When GaAl2B2As5 (space group R3m) (on the lattice of InAl2B2As5) is calculated with MACE-MPA-0 (machine-learned potential) (remark: without LO-TO splitting), the top optical phonon is 415 cm-1. We ran HSE06 on B19 NbPt (+1.8% shear strain between [010] and [001]) (remark: without LO-TO splitting) and found that its top optical phonon is 209 cm-1. When ScPtCoIn (space group F-43m) is calculated with r²SCAN (remark: without LO-TO splitting), the top optical phonon is 242 cm-1. We ran rVV10 on Cd2Al2S2Se3 (space group P-3m1) (on the lattice of Mg2Al2S2Se3) (remark: without LO-TO splitting) and found that its top optical phonon is 558 cm-1.